Simulation summary

monoclinic CH3N4NaO2 (P21/c, #14)
functional: r²SCAN+rVV10
splitting of the top two valence bands: 0.00 eV

Cs2RbIrCl6 (Fm-3m)
functional: r²SCAN+rVV10
splitting of the top two valence bands: 0.00 eV

C4H6O2S4 (P-1)
functional: r²SCAN+rVV10
splitting of the top two valence bands: 0.09 eV

Lu(OH)Se (P21/m)
functional: r²SCAN
splitting of the top two valence bands: 0.47 eV

hexagonal As2MgO6 (P63/mcm, #193)
functional: r²SCAN
splitting of the top two valence bands: 0.06 eV

triclinic C30H32N2 (P-1, #2)
functional: r²SCAN+rVV10
splitting of the top two valence bands: 0.19 eV

monoclinic AsHSr2 (P21/c, #14)
functional: r²SCAN+rVV10
splitting of the top two valence bands: 0.21 eV

2H-I2Pb
functional: r²SCAN+rVV10
splitting of the top two valence bands: 0.69 eV

Ba4BiAsO (Cmcm)
functional: r²SCAN+rVV10
splitting of the top two valence bands: 0.00 eV

La2PdS3 (C2/c)
functional: r²SCAN+rVV10
splitting of the top two valence bands: 0.40 eV

monoclinic Pb9Rb4 (P21/m, #11)
functional: r²SCAN
splitting of the top two valence bands: 0.24 eV

triclinic C20H30N2O6P2 (P-1, #2)
functional: r²SCAN+rVV10
splitting of the top two valence bands: 0.00 eV